Computed values

The recoil ejection of H from the surface of β-Si3N4(0001) with 6.0 OH and 6.0 NH per nm² (kick along the outward normal to the H atom, which has 1 H-N bond to the surface and lies 0.69 Å below the highest atom, 1.50 nm² cell at 0 K, one trajectory after a recoil of 5.403 eV) was studied in r²SCAN molecular dynamics, where its force pulling the H atom back toward the surface at 38.53 fs equals 0.02 eV/Å.